Within rev-vdW-DF2//r2SCAN+rVV10, the reaction O-H* + O-Ru(C5H5)* → (O)2Ru* + CpH (later ligand exchange; following O-H* + RuCp2 → O-Ru(C5H5)* + CpH; the grafted Ru is bonded to one O and one OH of the surface) on a-SiO2 with 4.1 OH/nm² (1.45 nm² cell) (remark: not checked against measurements; may be largely strain; one patch of a glass that a learned potential made) is found to have an energy change of reaction, final state = separated products of 4.05 eV, a reaction energy, final state = products on the surface before desorption of 0.71 eV and a ΔE_des of the gaseous product of 3.34 eV.
Within HSE06, Ta at the In position (Ta_In) in zincblende InP (F-43m) (remark: spin-orbit coupling matters here, and is left out; less sure for a partly filled d or f shell) is found to have a (2+/+) CTL above the VBM of 0.49 eV, a (2+/+) CTL below the CBM of 0.92 eV, a (+/0) CTL above the VBM of 0.92 eV and a (+/0) CTL below the CBM of 0.50 eV.
Within PBEsol ΔSCF on r2SCAN+rVV10 geometries, a Cl atom (in CH3AlCl; bonded to Al) of reacted AlMe2Cl (split into CH3AlCl (on Si) and CH3 (on Si)) on bare Si(100), with buckled dimers (p(2×2)) (coverage 0.85 per nm²) (remark: not checked against measurements; other products may be lower) is found to have a core-level Cl 2p3/2 binding-energy shift (relative to Cl bonded to Al in gaseous AlMe2Cl) of -2.00 eV.
Within PBEsol on rescaled r2SCAN geometries (VASP), Ge on Si's site at the stacking fault (4,1) on (0001) in SiC (P63mc) (4H polytype, Zhdanov numbers counted towards the Si face, charge 0, relative to its hexagonal site in the bulk) (remark: not checked against measurements) is found to have a relative energy of the site with local cubic stacking 0.3 Å from the fault midplane on the cation-face side of 0.018 eV, a site energy at 2.2 Å from the fault center toward the anion face (cubic stacking) of 0.017 eV and an E_site at d = 2.8 Å from the fault center (cation-face side, hexagonal layer) of 0.000 eV.
Within r2SCAN+rVV10//rev-vdW-DF2, Ru(10-15) (P6_3/mmc) (outer planes as cut: Ru/Ru/Ru/Ru at depths of 0.0/0.1/0.8/0.9 Å) (remark: not checked against measurements) is found to have a surface energy of 3.6 J m-2.
Within r2SCAN+rVV10//rev-vdW-DF2, the conversion of adsorbed CH3C(O)O and adsorbed oxygen into adsorbed CH2C(O)O and adsorbed OH on Cu(111) (remark: not checked against measurements) is found to have an energy change of the surface reaction, each species adsorbed on its own of 0.40 eV.
Within HSE06, an O vacancy near the interface of Al2O3 on GaN(0001) (3.1 Å into the amorphous Al2O3 from interface 1, the Ga face, (0001), of GaN against Al2O3, at a site bonded to 3 Al) (remark: one site in one model; a metastable level; this method missed its lab check) is found to have a (+1/0) charge transition level above the VBM of GaN of 2.47 eV, a conduction band minimum of GaN minus the (+1/0) charge transition level of 0.74 eV, a (+1/0) charge transition level above the a-Al2O3 VBM of 3.22 eV and a (+1/0) charge transition level below the CBM of amorphous Al2O3 of 2.22 eV.
Within r2SCAN on r2SCAN+rVV10 geometries, an N atom (bonded to 2 C and Ti, and to Ga of the surface) of intact adsorbed Ti(NMe2)4 on bare amorphous InGaZnO4 (coverage 0.86 per nm²) (remark: one small patch, and a learned potential made the glass; at best metastable, as a reacted form is lower) is found to have a ground-state QTAIM charge of N of -1.25 e, a Bader atomic charge q(N) in the core-hole final state, hole charge counted of -1.21 e and an adsorbate Bader electron gain in the core-hole state (overstates charge transfer) of 0.24.
Within harmonic transition-state theory on optB88-vdW//rev-vdW-DF2, the reaction cyclo[C(CHCH)CHCHCHCH]* + O* → cyclo[C(CHC)CHCHCHCH]* + OH* on Ir(111) (remark: the same calculation in rev-vdW-DF2 missed its lab check on barriers) is found to have a log10 of the forward rate coefficient in s⁻¹ per surface site at 200 °C, for unit coverages of the reactants of -0.5, a log10 of the forward rate coefficient in s⁻¹ per surface site at 300 °C, for unit coverages of the reactants of 1.9, a log10 of the forward rate coefficient in s⁻¹ per surface site at 400 °C, for unit coverages of the reactants of 3.6 and a log10 of the site-normalized backward rate constant in s⁻¹ at unit coverages, 300 °C of 4.7.
Within r2SCAN+rVV10 with HSE06 band edges, H at the S position (H_S) in 2H-WS2 (in the growth that favours it most, with chemical potentials relative to the elements of -0.71 eV for H and -1.37 eV for S) (remark: not checked against measurements) is found to have an E_f(q = +1, E_F = E_VBM) of 2.03 eV, an E_f(q = 0, E_F = E_VBM) of 2.38 eV, an E_f(q = -1, E_F = E_VBM) of 3.41 eV, an E_f(q = -2, E_F = E_VBM) of 5.30 eV and a defect formation energy E^f for a mid-gap Fermi level of 2.38 eV.
A Si interstitial defect (Si_i) in ferroelectric LiNbO3 (with the pure elements as reservoirs) was studied in HSE06 (remark: a lower state may be missing; the guest may have taken a host atom's site; not checked against measurements), where its defect formation energy E^f for a mid-gap Fermi level equals -4.75 eV, its defect charge state q (E_F at midgap) equals 4 e and its E_f(q = +4, E_F = E_VBM) equals -15.21 eV.
Cr at the Ga position (Cr_Ga) in beta-Ga2O3 (C2/m) (on the Ga site with 6 O neighbours at a mean 2.00 Å, net spin 2 μB at charge +1 and 3 μB at charge 0) was studied in r²SCAN (remark: such energies were too low in their lab check), where its vertical emission energy for radiative electron capture at charge state +1 equals 1.37 eV and its optical ionization energy (vertical) for electron detrapping from charge 0 equals 2.98 eV.
Within optB88-vdW//rev-vdW-DF2, Ir(cyclo[CCHCHCHCH]) adsorbed on Si-terminated IrSi(011) (axes b < a < c) (remark: the same calculation in rev-vdW-DF2 missed its lab check) is found to have a formation energy with Ir(s), CH4(g) and H2(g) as reference states of 5.67 eV.
the gas-phase reaction HfCl3(OMe) → HfHCl3 + HCHO was studied in PBE0-D3(BJ) (remark: not checked against measurements), where its ΔH_rxn at 298 K equals 295.4 kJ mol⁻¹ and its ΔS of reaction at T = 298 K and p = 1 bar equals 152 J/(mol K).
The H–N complex (H_i–N_O) in monoclinic HfO2 (P2_1/c) (charge -1, spin 1/2, on the O site with 3 Hf at a mean 2.08 Å, about C1 symmetry, nucleus: O with 4 Hf at 2.11 to 2.26 Å, 2.2 Å from the atom with the most spin) was studied in HSE06 (remark: this charge is never the stable one), where its ¹⁷O A_iso equals -1.04 MHz, its ¹⁷O anisotropic hfi parameter (A∥ − a)/2 equals -5.90 MHz, its C_Q(¹⁷O) equals -0.39 MHz, its η_Q equals 0.35, its Voronoi spin population of the atom equals 0.080 electrons and its p-projected spin magnetization within the atom's PAW sphere equals 0.015 electrons.
the gas-phase reaction Ta(OtBu)5 + H2S → Ta(OtBu)4(SH) + tBuOH was studied in transition-state theory on ωB97M-V//PBE0-D3(BJ) (remark: not checked against measurements; the saddle lies below the separated products; the barrier from the reactants' complex may be much higher), where its log10 of the reaction frequency per molecule (s⁻¹) in 100 Pa of co-reactant at 200 °C equals 0.3, its log10 of the reaction frequency per molecule (s⁻¹) in 100 Pa of co-reactant at 300 °C equals 0.5 and its log10 of the reaction frequency per molecule (s⁻¹) in 100 Pa of co-reactant at 400 °C equals 0.7.